Calculated properties

Al3N2P (I-4m2), on the lattice of Ga3N2P; N12; density of electronic states g(E) within roughly 0.2 eV on either side of the Fermi level 0.047 states/eV per atom
Al2CuMo5 (P-4m2, #115); DFT (r2SCAN); density of electronic states g(E) within roughly 0.2 eV on either side of the Fermi level 0.576 states/eV per atom
Ti3WNi2 (P4/mmm); DFT (r2SCAN); density of electronic states g(E) within roughly 0.2 eV on either side of the Fermi level 1.085 states/eV per atom; free-carrier plasma energy averaged over all directions 4.505 eV; free-carrier plasma energy in the ab plane 4.798 eV; Drude plasma frequency for light polarized along c 3.855 eV; directionally averaged resistivity–mean free path product 8.381 10⁻¹⁶ Ω m²; ab-plane ρ × λ 7.000 10⁻¹⁶ Ω m²
Zn2NiRu (P4/mmm, #123); r2SCAN+rVV10; density of electronic states g(E) within roughly 0.2 eV on either side of the Fermi level 0.927 states/eV per atom; average Fermi velocity 3.179 10⁵ m/s
Ni2Ru2Mo (I4mm, #107), [001], [110] shear strain component = +4.5%; WC; density of electronic states g(E) within roughly 0.2 eV on either side of the Fermi level 1.188 states/eV per atom
AlCuTa (P-62m, #189); r2SCAN+rVV10; density of electronic states g(E) within roughly 0.2 eV on either side of the Fermi level 0.457 states/eV per atom
AlCuPdRh (F-43m, #216), P = 12 GPa; DFT (r2SCAN); density of electronic states g(E) within roughly 0.2 eV on either side of the Fermi level 0.247 states/eV per atom; average Fermi velocity 6.906 10⁵ m/s
YNiP (P63/mmc); hybrid DFT (HSE06); density of electronic states g(E) within roughly 0.2 eV on either side of the Fermi level 0.310 states/eV per atom
AlPdTe4 (C2/m, #12); r2SCAN+SOC; density of electronic states g(E) within roughly 0.2 eV on either side of the Fermi level 0.419 states/eV per atom
Ge2SiC (Pmm2, #25); hybrid DFT (HSE06); density of electronic states g(E) within roughly 0.2 eV on either side of the Fermi level 0.192 states/eV per atom; average Fermi velocity 9.883 10⁵ m/s
NiRh2V (P4/mmm, #123); r2SCAN+rVV10; density of electronic states g(E) within roughly 0.2 eV on either side of the Fermi level 0.933 states/eV per atom; average Fermi velocity 2.766 10⁵ m/s
LiMnSb (P4/nmm); DFT (PBEsol) (remark: not the ground state); density of electronic states g(E) within roughly 0.2 eV on either side of the Fermi level 0.693 states/eV per atom; spin polarisation near the Fermi level -25.43 %; maximum local spin moment 3.682 Bohr magnetons